Calculated properties

Crystal, Case, Method, Remark, Reaction energy from total electronic energies [eV], "ΔG_rxn (200 °C, each gas at 1 bar) [eV]", "ΔG_rxn (300 °C, each gas at 1 bar) [eV]", "ΔG_rxn (400 °C, each gas at 1 bar) [eV]"
reaction Ru(C6H6)(tmm)(g) + 8 H2O(g) → Ru(s) + C6H6(g) + 4 CO2(g) + 11 H2(g), tmm: trimethylenemethane, rev-vdW-DF2, "this method missed its lab check, putting depositions too far uphill", 2.04, -3.51, -4.27, -5.06
the reaction Mo(CH2CHCH2)4(g) + 2 chd(g) → Mo(s) + 2 C6H6(g) + 4 CH3CHCH2(g), "chd: 1,3-cyclohexadiene", RPBE//rev-vdW-DF2, "this method missed its lab check, putting depositions too far uphill", -3.88, -6.82, -7.39, -7.96
reaction Rh(MeCp)(chd)(g) + 33/2 H2(g) → Rh(s) + 12 CH4(g), "chd: 1,3-cyclohexadiene", rev-vdW-DF2, "this method missed its lab check, putting depositions too far uphill", -13.08, -8.25, -7.75, -7.19
reaction Ir(C2H4)2(acac)(g) + AlH3(N(CH3)3)(g) → Ir(s) + AlH2(acac)(g) + N(CH3)3(g) + 2 C2H4(g) + 1/2 H2(g), acac: acetylacetonate, rev-vdW-DF2, "this method missed its lab check, putting depositions too far uphill", -1.55, -3.54, -3.92, -4.29
reaction MoH2Cp2(g) + Si2H6(g) → MoSi2(s) + CpH(g) + 5/2 C2H2(g) + 7/2 H2(g), -, r²SCAN+rVV10//rev-vdW-DF2, "this method missed its lab check, putting depositions too far uphill", 3.90, 0.33, -0.35, -1.03